{"compound": "rhombohedral ScGa3Al3N7", "space_group": "R3m", "system": "Zn atom occupying a Ga lattice site (site 2 of 3), 16.7% Zn doping", "method": "r²SCAN", "remark": "doubtful: the moment doesn't fit the electron count, so bands are partly filled on this k-mesh", "cell spin magnetic moment [μB]": 0.750, "largest atomic spin magnetic moment [μB]": 0.347}
{"compound": "HfSe2", "system": "Te atom occupying a Se lattice site in a sheet, 1 out of 32", "method": "r²SCAN", "length of lattice vector a [Å]": 3.782, "thickness between the outermost atoms [Å]": 3.453, "doped-site bond distance d_avg, averaged over the 3 nearest neighbours [Å]": 2.895, "per-atom area change ΔA/A0 [%]": 0.369}
{"compound": "tetragonal W8Ge2GaSi13", "space_group": "I4mm", "system": "near pair", "method": "rev-vdW-DF2", "density of states N(E) averaged over approximately EF ± 0.4 eV [states/eV per atom]": 0.205}
{"compound": "orthorhombic Y7Pd2S2", "space_group": "Imm2", "method": "r²SCAN+SOC", "remark": "doubtful: it includes the strain energy of another functional's geometry", "E_form [eV atom⁻¹]": -1.13}